| Compound | Symmetry | System | Theory | Remark | Result |
|---|---|---|---|---|---|
| 4H-carborundum | P63mc | defect pair of Mg replacing Si and Mg replacing Si, 4H polytype, charge -1, spin 3/2, on the hexagonal site of Si and the quasi-cubic site of Si, about C1 symmetry, nucleus: C with 3 Si at 1.82 to 1.84 Å and 1 Mg at 2.09 Å, 3.24 Å from the atom with the most spin | r²SCAN on HSE06 geometries | in a test radical the isotropic part was over 25% off the all-electron value | A_iso(¹³C) 10.3 MHz; dipolar ¹³C hyperfine coupling constant T (A∥ = a_iso + 2T) 3.84 MHz |
| carbon (C) | Fd-3m | Zr substitutional, charge +1, spin 1/2, about Cs symmetry, nucleus: C with 4 C at 1.51 to 1.55 Å, 2.25 Å from the atom with the most spin, mean of 2 alike | DD-PBE0 on HSE06 geometries | - | A_iso(¹³C) 8.82 MHz; dipolar ¹³C hyperfine coupling constant T (A∥ = a_iso + 2T) 2.06 MHz; atomic spin population (Voronoi partitioning) 0.014 electrons |